Simulation summary

Crystal & Space group & Method & Result \\
\hline
tetragonal KCoO$_2$ & #122 & r²SCAN+U shifted to the HSE06 gap & direct-transition absorption onset at α = 1 × 10⁴ cm⁻¹ 2.78 eV; calculated blueshift of the absorption onset from the bandgap 0.01 eV; direct-transition absorption onset at α = 10 × 10⁴ cm⁻¹ 3.09 eV; α$_{dir}$(589 nm) 0.00 per μm; ideal solar cell efficiency for a 0.5 μm thick absorber with direct absorption only 6.8 % \\
triclinic C$_{14}$H$_9$O$_{10}$S$_2$Yb & #2 & r²SCAN+rVV10 & K$_0$ 28 GPa \\